First-principles data

## gas-phase ligand exchange B(CH3)3 + Si(CH3)3(N(CH3)2) → B(CH3)2(N(CH3)2) + Si(CH3)4
ωB97X-D3(BJ) results
reaction entropy at 298 K and 1 bar: -24.2 J/(mol K)
zero-point contribution to the reaction enthalpy: 6.8 kJ/mol

## the gas-phase ligand exchange SiH3Br + AlH3 → SiH4 + AlH2Br
ωB97X-D3(BJ) results
reaction entropy at 298 K and 1 bar: -0.5 J/(mol K)
zero-point contribution to the reaction enthalpy: 3.0 kJ/mol